{"formula": "t-Hf0.5Zr0.5O2 (001) slab in vacuum (P42/nmc, 6 cation layers)", "case": "indexed with a = 3.6 Å, b = 3.6 Å, c = 5.2 Å, alternating Hf/Zr layers, coverage of 2 HF per 26 Å² surface cell on each side", "xc": "HSE06 on r2SCAN+rVV10 geometries", "remark": "not checked against measurements; it may have no barrier to the lower form; sensitive to the arrangement of H; only metastable", "vacuum-level difference ΔE_vac between the two sides (absolute value) [eV]": 0.00, "change in ionization potential relative to the bare film (from the bulk VBM, averaged over both surfaces) [eV]": -0.14}
{"formula": "unsupported 2-cation-layer ZrO2 (111) slab cleaved from the monoclinic P21/c phase", "case": "adsorbate density 4 H2O/49 Å² on each face", "xc": "HSE06 on r2SCAN+rVV10 geometries", "remark": "not checked against measurements; sensitive to the arrangement of H", "vacuum-level difference ΔE_vac between the two sides (absolute value) [eV]": 0.02, "change in ionization potential relative to the bare film (from the bulk VBM, averaged over both surfaces) [eV]": -0.73}
{"formula": "a free-standing (101) film of 5 cation layers cut from tetragonal (P42/nmc) HfO2", "case": "indexed on a 3.6 × 3.6 × 5.2 Å cell, with 5 H2O taken up on each face per 45 Å² cell", "xc": "LDA on r2SCAN+rVV10 geometries", "remark": "not checked against measurements; it may have no barrier to the lower form; some molecules are loosely bound and turn easily; sensitive to the arrangement of H; only metastable", "vacuum-level difference ΔE_vac between the two sides (absolute value) [eV]": 0.00}